Task: estimate the ωB97M-V//ωB97X-D3(BJ) result for the gas-phase dissociative electron attachment e⁻ + GeH2(OMe) → GeH2⁻ + OCH3 (remark: not checked against measurements).
Answer: thermodynamic energy threshold E_thr at 0 K 1.50 eV

Task: estimate the HSE06 ΔSCF on r²SCAN+rVV10 geometries result for a surface Si atom (bonded to 3 O, and to F of the adsorbate; 1.6 Å below the adsorbate-free surface's top heavy atom) beside reacted NF3 (split into CH3F2N (with CH3 from the slab, with no bond to the surface) and F (on Si)) on amorphous SiO2 with 4.1 Si-CH3 per nm² (coverage 0.69 per nm²) (remark: its lab check passed, but had no case like this; one small patch, and a learned potential made the glass; other products may be lower).
Answer: Si 2p3/2 core-electron binding energy (CEBE) from the adsorbate-free substrate's vacuum level on a scale anchored to one measured line 108.59 eV and Si 2p3/2 CLS relative to the substrate component 0.48 eV

Q: What does r²SCAN give for an O atom (bonded to 2 In and 2 Zn; 3.41 Å from the defect) at an O vacancy holding two H (charge +2; as one H on metal and a hydroxyl; the missing O was bonded to 2 In and 2 Zn; nearest metals Zn at 1.8 Å, Zn at 2.3 Å, In at 2.5 Å, In at 2.6 Å and Zn at 2.8 Å) in amorphous In-Zn-O with In:Zn = 1:3 (remark: not checked against measurements; a learned potential made the glass; without the cell's charged background, about 0.2 eV higher per unit of positive charge; with the core hole its sign may differ)?
A: The initial-state ΔBE(O 1s) vs. the O mean in the defect-free film is 0.17 eV and the initial-state oxygen 1s core-electron binding energy minus that of the same atom without the defect is -0.01 eV.

Task: estimate the HSE result for wurtzite Al₀.₆₇Sc₀.₃₃N with 2.08% of the anions replaced by As (fully relaxed, single Al₃₂Sc₁₆N₄₇As SQS) (remark: this method missed its lab check).
Answer: calculated bandgap energy (counting any defect levels) 3.7 eV

Task: estimate the detailed balance with unit sticking on r²SCAN+rVV10//rev-vdW-DF2 result for PF3 adsorbed on Mo(110) (remark: the same calculation in rev-vdW-DF2 missed its lab check on binding energies).
Answer: log10(k_des/s⁻¹) at 200 °C -2.8, log10(k_des/s⁻¹) at 300 °C 0.5 and log10(k_des/s⁻¹) at 400 °C 2.8

Q: What does rev-vdW-DF2 give for the reaction Ti(N(CH3)2)4(g) + 3 Al(CH3)3(g) + 5/2 H2(g) → Al3Ti(s) + 4 CH3NCH2(g) + 9 CH4(g) (remark: this method missed its lab check, putting depositions too far uphill)?
A: The reaction energy from total electronic energies is -1.02 eV, the ΔG at 200 °C with each gas at 1 bar is -4.26 eV, the ΔG at 300 °C with each gas at 1 bar is -4.95 eV and the ΔG at 400 °C with each gas at 1 bar is -5.62 eV.

Task: estimate the rev-vdW-DF2 result for one Re atom on substrate-free monolayer 1H-TaS₂ with one vacant Ta site (adatom at its binding site) (remark: the same calculation in r2SCAN+rVV10 missed its lab check).
Answer: normal distance to the central plane of the 2D layer 2.05 Å

Q: What does ωB97M-V/SMD//B3LYP-D4 give for peracetic acid oxidation of the Ge–Ge bond of the Ge model cluster GeH(GeH₃)₂–GeH₃ in water (3 additional explicit water molecules, 1 M etchant, single-step oxidation) (remark: this method missed its lab check; probably too high, as this functional overestimates saddles with a long O-O bond)?
A: The electronic energy of the transition state relative to the separated reactants (2 Ge-O bonds form, Ge-Ge breaks and O-O breaks) is 98.1 kJ/mol.